crystal, system, functional, remark, result
Al(CH3)3* → Al(CH3)2* + CH3* on Al-terminated θ-CuAl2(001) with 21.9 preadsorbed Cu atoms per nm², A = 1.46 nm², harmonic transition-state theory on r2SCAN+rVV10//rev-vdW-DF2, "the same calculation in rev-vdW-DF2 missed its lab check on clean surfaces' barriers; the layer has a lower arrangement that the search missed; the barrier may be too high, as the path starts above the reactants' lowest state; the surface itself rearranges; counts from the reactant's rearranged layer; the top may be too high, as its layer is in a higher form than the reactant's; the layer is metastable", base-10 logarithm of the reactive sticking coefficient at 300 °C 0.0
reaction Ir(MeCp)(chd)* → Ir(cyclo[C(CH2)CHCHCHCH])(chd)* + H* on Ir(111) precovered with 1.2 (MeCp) per nm², "1.61 nm² cell, chd: 1,3-cyclohexadiene", harmonic transition-state theory on r2SCAN+rVV10//rev-vdW-DF2, "the same calculation in rev-vdW-DF2 missed its lab check on clean surfaces' barriers; any barrier to entering the layer is left out; may be too fast, as any rise to the separated fragments isn't counted", "log10 of the reactive sticking coefficient at 300 °C, neglecting site blocking by the layer -0.3"
reaction RuCp2* → Ru(cyclo[CCHCHCHCH])(Cp)* + H* on Ru(0001) precovered with 10.1 H per nm², A = 1.59 nm², harmonic transition-state theory on optB88-vdW//rev-vdW-DF2, "the same calculation in rev-vdW-DF2 missed its lab check on clean surfaces' barriers; the search may have missed a lower arrangement of the layer; any barrier to entering the layer is left out; may be too fast, as any rise to the separated fragments isn't counted", "log10 of the reactive sticking coefficient at 300 °C, neglecting site blocking by the layer 0.0"
elementary step N2H4* → NH2NH* + H* on NH-covered Rh(111) with 4.0 preadsorbed NH per nm², A = 1.01 nm², harmonic transition-state theory on RPBE//rev-vdW-DF2, any barrier to entering the layer is left out, "log10 of the reactive sticking coefficient at 300 °C, neglecting site blocking by the layer -9.2"
elementary step MoCl4* → MoCl3* + Cl* on B-covered Mo(110) with 23.2 preadsorbed B atoms per nm², A = 1.12 nm², harmonic transition-state theory on optB88-vdW//rev-vdW-DF2, "the same calculation in rev-vdW-DF2 missed its lab check on clean surfaces' barriers; the barrier may be too low, as DFT didn't follow the whole path; may be too fast, as any rise to the separated fragments isn't counted", base-10 logarithm of the reactive sticking coefficient at 300 °C 0.0